Calculated properties

RuRh [P4/nmm] by DFT (r2SCAN) => density of states within about 0.2 eV of the Fermi level 1.017 states/eV per atom, mean Fermi velocity 5.701 10⁵ m/s, Drude plasma energy (mean over directions) 9.076 eV, Drude plasma energy (in the basal plane) 9.496 eV, Drude plasma energy (along c) 8.171 eV, resistivity times mean free path, ρλ (mean over directions) 4.092 10⁻¹⁶ Ω m²